DFT results

Compound	Symmetry	Case	Method	Remark	Result	experiment
orthorhombic Au3PS4	Pmn2_1	-	DFT (PBEsol)	doubtful: it relaxed to a cell whose proportions differ from the given one's by over 8%	lowest zone-centre optic mode frequency (negative when imaginary) -58.30 cm-1; relative permittivity εr (electronic contribution, averaged over directions) 9.557; static refractive index n(0) averaged over directions 3.091	-
tetragonal PtNi2Pb	I-4m2	-	HSE06 hybrid DFT	-	lowest zone-centre optic mode frequency (negative when imaginary) 126.2 cm-1	-
rhombohedral SrCdAsI	R-3m	+2% biaxial strain in the (0001) plane	PET-OMat-S+D3(BJ) (machine-learned potential)	-	lowest zone-centre optic mode frequency (negative when imaginary) 27.29 cm-1	-
L12 Ni3Fe	Pm-3m	-2% uniaxial strain along [110]	SevenNet-0 (machine-learned potential)	-	lowest zone-centre optic mode frequency (negative when imaginary) 189.2 cm-1	-
orthorhombic ZnCu2SiS4	-	-	SevenNet-l3i5 (machine-learned potential)	-	lowest zone-centre optic mode frequency (negative when imaginary) 60.56 cm-1	-
monoclinic Ta2AgPdAl2	C2/m	on the lattice of Ta2CuPdAl2	HSE06 hybrid DFT	-	lowest zone-centre optic mode frequency (negative when imaginary) 55.86 cm-1	-
cubic Mn2FeGa	-	-1% biaxial strain in the (001) plane	PET-OMat-S (machine-learned potential)	-	lowest zone-centre optic mode frequency (negative when imaginary) 193.7 cm-1	-
Cs3RbBr4	Cmmm	-	DFT (PBEsol)	-	lowest zone-centre optic mode frequency (negative when imaginary) 25.71 cm-1; relative permittivity εr (electronic contribution, averaged over directions) 2.640; static refractive index n(0) averaged over directions 1.625	-
MgRhNi2C	P4/mmm	-	PET-OMat-S (machine-learned potential)	-	lowest zone-centre optic mode frequency (negative when imaginary) 132.4 cm-1	-
cubic Ca3GeO5	P-43m	on the lattice of Sr3GeO5	BLYP	-	lowest zone-centre optic mode frequency (negative when imaginary) -117.1 cm-1; relative permittivity εr (electronic contribution, averaged over directions) 3.496; static refractive index n(0) averaged over directions 1.870; birefringence Δn (ne − no) 0.000	-
L12 AlCu3	Pm-3m	at 3 GPa	DFT (PBEsol)	-	lowest zone-centre optic mode frequency (negative when imaginary) 171.9 cm-1	-
Cd2HgS2Te	Imm2	+3% biaxial strain in the (010) plane	DFT-LDA	-	lowest zone-centre optic mode frequency (negative when imaginary) 30.24 cm-1	-
cubic WMnMoAl	F-43m	-	DFT (PBEsol)	-	lowest zone-centre optic mode frequency (negative when imaginary) 169.7 cm-1	-
antifluorite Li2Te	-	-0.5% biaxial strain in the (001) plane	rev-vdW-DF2	-	lowest zone-centre optic mode frequency (negative when imaginary) 250.2 cm-1	-
rhombohedral Sb4Se3	R-3m	+2% uniaxial strain along [1-100], other dimensions held	MACE-MPA-0+D3(BJ) (machine-learned potential)	-	lowest zone-centre optic mode frequency (negative when imaginary) 40.13 cm-1	-
RuCuP	F-43m	on the lattice of RuPdP	SOGGA	-	lowest zone-centre optic mode frequency (negative when imaginary) 198.2 cm-1	-
HgZn3Te4	P-43m	-	HSE06 hybrid DFT	-	lowest zone-centre optic mode frequency (negative when imaginary) 36.71 cm-1	-
tetragonal Ta3ZrW2	P4/mmm	on the lattice of Ta3NbW2	HSE12	-	lowest zone-centre optic mode frequency (negative when imaginary) 50.89 cm-1	-
monoclinic LuScTa2O8	C2	-	MACE-MPA-0 (machine-learned potential)	-	lowest zone-centre optic mode frequency (negative when imaginary) 101.3 cm-1	-
hexagonal NiSn	P6_3/mmc	on the lattice of IrSn	DFT (PBEsol)	-	lowest zone-centre optic mode frequency (negative when imaginary) 103.4 cm-1	-
hexagonal Y2In	P6_3/mmc	-	r2SCAN meta-GGA	-	lowest zone-centre optic mode frequency (negative when imaginary) 67.73 cm-1	-
LaPt4Ag	F-43m	-	PET-MAD-S 1.6 (machine-learned potential)	-	lowest zone-centre optic mode frequency (negative when imaginary) 52.81 cm-1	-
cubic Rb2HgSe	Fm-3m	-	vdW-DF2	-	lowest zone-centre optic mode frequency (negative when imaginary) 58.43 cm-1	-
tetragonal Hf2Pd3Ag	P4mm	-0.5% uniaxial strain along [001]	PET-OMat-S (machine-learned potential)	-	lowest zone-centre optic mode frequency (negative when imaginary) 73.05 cm-1	-
monoclinic In2ZrF6	C2/m	-	r2SCAN meta-GGA	-	lowest zone-centre optic mode frequency (negative when imaginary) 26.39 cm-1; relative permittivity εr (electronic contribution, averaged over directions) 3.191; static refractive index n(0) averaged over directions 1.786	-
rhombohedral MgPb3SnS5	R3m	-1.2% uniaxial strain along [0001]	DFT (PBEsol)	-	lowest zone-centre optic mode frequency (negative when imaginary) 36.26 cm-1	-
Ba2BiNbO6	C2/m	-	r²SCAN+D3(BJ)-ATM	-	lowest zone-centre optic mode frequency (negative when imaginary) 57.51 cm-1; relative permittivity εr (electronic contribution, averaged over directions) 5.471; static refractive index n(0) averaged over directions 2.339	-
tetragonal CsLiZnTe2	I-4m2	-	r²SCAN+D3(BJ)	-	lowest zone-centre optic mode frequency (negative when imaginary) 57.89 cm-1; relative permittivity εr (electronic contribution, averaged over directions) 5.503; static refractive index n(0) averaged over directions 2.346; birefringence Δn (ne − no) -0.183	-
KNbO3	Amm2	+2.4% biaxial strain in the (001) plane, other dimensions held	DFT (PBEsol)	-	lowest zone-centre optic mode frequency (negative when imaginary) -214.5 cm-1; relative permittivity εr (electronic contribution, averaged over directions) 5.394; static refractive index n(0) averaged over directions 2.322	unstrained KNbO3 (Amm2): electronic permittivity = 4.69, refractive index = 2.33 (at 633 nm)
trigonal Ba2Mg2O2SeTe	P3m1	-	SevenNet-0 (machine-learned potential)	-	lowest zone-centre optic mode frequency (negative when imaginary) 44.89 cm-1	-
orthorhombic Ta4CN3	Pmm2	-	MACE-MPA-0 (machine-learned potential)	-	lowest zone-centre optic mode frequency (negative when imaginary) 111.4 cm-1	-
VWCuPt	Pmmm	-	DFT (PBEsol)	-	lowest zone-centre optic mode frequency (negative when imaginary) 120.5 cm-1; electron-phonon coupling constant λ 1.095; average distance an electron travels between collisions at 300 K 2.525 nm	-